Calculated properties

| Compound | Case | Functional | Remark | Result |
|---|---|---|---|---|
| hydroxyl-bearing (111) face of Y2O3 (bixbyite structure) with 3.1 OH per nm² in bridging sites | band of the symmetric Si-C stretch of CH3 bonded to Si (one mode per cell) at the reacting site after the step O-H* + SiMe3(NMe2) → O-SiMe3* + HNMe2, 1.9 nm² cell | r2SCAN+rVV10 | the product may have lower forms | mean length of the stretching bonds 1.880 Å; Cartesian force constant between the bond's two atoms (along the bond) 13.9 eV/Å² |
| N2 on Al/Cu-terminated θ-CuAl2(101) | - | rev-vdW-DF2 | - | zero-point energy change on adsorption 0.01 eV; net Bader charge on the adsorbate -0.03 e; work function change on adsorption (one adsorbate per 1.41 nm²) -0.01 eV; highest harmonic wavenumber of the adsorbate 2342 cm-1 |